## AlB2Ni8 in C2/m
r²SCAN results
nickel 3d occupation number per atom: 8.8
centroid of the occupied Ni 3d PDOS (EF = 0): -2.00 eV
aluminum 3p occupation number per atom: 2.5
centroid of the occupied Al 3p PDOS (EF = 0): -3.91 eV
boron 2p occupation number per atom: 2.8
centroid of the occupied B 2p PDOS (EF = 0): -4.64 eV

## Ag2H3N11 in P2_1/c
r²SCAN results
elastic stiffness C11: 50.2 GPa
elastic stiffness C12: 30.0 GPa
elastic stiffness C13: 19.5 GPa
elastic stiffness C22: 37.1 GPa
elastic stiffness C23: 15.8 GPa
elastic stiffness C33: 20.5 GPa